Calculated properties

orthorhombic Ag2CaSiS4 (space group Pmn2_1, #31), ε_biax = -1.5% in the (001) plane
functional: PBEsol
photon energy at which the absorption coefficient reaches 10 μm⁻¹: 3.039 eV
reflectivity R(λ = 589 nm): 23.01 %
index of refraction at 589 nm: 2.844
extinction coefficient κ (λ = 589 nm): 0.011
index of refraction at 193 nm: 1.990
extinction coefficient κ (λ = 193 nm): 1.498

monoclinic LuBiSi2O7 (space group C2, #5)
functional: r2SCAN
photon energy at which the absorption coefficient reaches 10 μm⁻¹: 4.970 eV
reflectivity R(λ = 589 nm): 10.35 %
index of refraction at 589 nm: 1.948
extinction coefficient κ (λ = 589 nm): 0.000
index of refraction at 193 nm: 2.386
extinction coefficient κ (λ = 193 nm): 0.772

tetragonal NaCuBi2O2S2 (space group P-4m2, #115)
functional: revTPSS
photon energy at which the absorption coefficient reaches 10 μm⁻¹: 2.147 eV
reflectivity R(λ = 589 nm): 34.93 %
index of refraction at 589 nm: 3.849
extinction coefficient κ (λ = 589 nm): 0.387
index of refraction at 193 nm: 1.681
extinction coefficient κ (λ = 193 nm): 2.086

hexagonal lead telluride (space group P6_3/mmc, #194), under uniaxial strain of +1% in the [0001] direction
functional: WC
photon energy at which the absorption coefficient reaches 10 μm⁻¹: 1.393 eV
reflectivity R(λ = 589 nm): 62.72 %
index of refraction at 589 nm: 4.713
extinction coefficient κ (λ = 589 nm): 4.235
index of refraction at 193 nm: 0.530
extinction coefficient κ (λ = 193 nm): 1.723
measured: unstrained PbTe (Fm-3m): refractive index 5.64 (infrared)

Te2O3F2 (space group P-1), +2.4% uniaxial strain along [100]
functional: rev-vdW-DF2
photon energy at which the absorption coefficient reaches 10 μm⁻¹: 3.529 eV
reflectivity R(λ = 589 nm): 16.64 %
index of refraction at 589 nm: 2.378
extinction coefficient κ (λ = 589 nm): 0.000
index of refraction at 193 nm: 2.103
extinction coefficient κ (λ = 193 nm): 1.431

Cu2SiSe3 (space group Cc)
functional: MS1
photon energy at which the absorption coefficient reaches 10 μm⁻¹: 1.611 eV
reflectivity R(λ = 589 nm): 31.07 %
index of refraction at 589 nm: 3.333
extinction coefficient κ (λ = 589 nm): 0.753
index of refraction at 193 nm: 2.452
extinction coefficient κ (λ = 193 nm): 1.808

KAlSe2O8 (space group P-3m1), at 8 GPa
functional: r2SCAN
photon energy at which the absorption coefficient reaches 10 μm⁻¹: 5.530 eV
reflectivity R(λ = 589 nm): 7.423 %
index of refraction at 589 nm: 1.749
extinction coefficient κ (λ = 589 nm): 0.000
index of refraction at 193 nm: 2.054
extinction coefficient κ (λ = 193 nm): 0.364

tetragonal ordered W0.75Mo0.25O3 (space group I4mm, #107), under uniaxial strain of +2.4% in the [100] direction
functional: LAK
photon energy at which the absorption coefficient reaches 10 μm⁻¹: 2.034 eV
reflectivity R(λ = 589 nm): 24.50 %
index of refraction at 589 nm: 2.858
index of refraction at 193 nm: 1.468
extinction coefficient κ (λ = 193 nm): 0.879

monoclinic Ga4Al2N5P (space group Cm, #8), under an applied pressure of 4 GPa
functional: r2SCAN
photon energy at which the absorption coefficient reaches 10 μm⁻¹: 3.854 eV
reflectivity R(λ = 589 nm): 19.68 %
index of refraction at 589 nm: 2.594
extinction coefficient κ (λ = 589 nm): 0.031
index of refraction at 193 nm: 2.860
extinction coefficient κ (λ = 193 nm): 1.486

orthorhombic BeHgCdS3 (space group Imm2, #44), fixed BeHgZnS3 cell
functional: PBEsol
photon energy at which the absorption coefficient reaches 10 μm⁻¹: 2.541 eV
reflectivity R(λ = 589 nm): 25.34 %
index of refraction at 589 nm: 3.013
extinction coefficient κ (λ = 589 nm): 0.197
index of refraction at 193 nm: 2.723
extinction coefficient κ (λ = 193 nm): 1.985

monoclinic ordered CsTe0.75Se0.25 (space group Pm, #6)
functional: Hartree-Fock
photon energy at which the absorption coefficient reaches 10 μm⁻¹: 7.841 eV
reflectivity R(λ = 589 nm): 7.089 %
index of refraction at 589 nm: 1.726
extinction coefficient κ (λ = 589 nm): 0.000
index of refraction at 193 nm: 1.952
extinction coefficient κ (λ = 193 nm): 0.000

tetragonal Ga2Al2NAs3 (space group P-4m2, #115), ε_biax = +0.75% in the (001) plane
functional: r2SCAN
photon energy at which the absorption coefficient reaches 10 μm⁻¹: 1.905 eV
reflectivity R(λ = 589 nm): 30.38 %
index of refraction at 589 nm: 3.349
extinction coefficient κ (λ = 589 nm): 0.574
index of refraction at 193 nm: 1.724
extinction coefficient κ (λ = 193 nm): 2.787